Simulation summary

crystal, symmetry, case, functional, remark, result
triclinic TiAgCl6, P-1, -, PBEsol, -, volume 25.4 Å³ per atom
SrNbNO2, I4cm, "+1% uniaxial strain along [110], other dimensions held", r²SCAN, -, lowest zone-centre optic mode frequency (negative when imaginary) 57.20 cm^-1
trigonal RbK5P2, P3m1, +0.75% biaxial strain parallel to (0001), Hartree-Fock, without LO-TO splitting, highest phonon wavenumber at q = 0 (without LO–TO splitting) 183 cm^-1
AgCd2InS4, I-42m, "-4.5% biaxial strain in the (001) plane, other dimensions held", r²SCAN, -, average nearest-neighbor distance 2.439 Å; minimum first-shell distance around Cd 2.470 Å; maximum distance from Cd to its first-shell neighbors 2.470 Å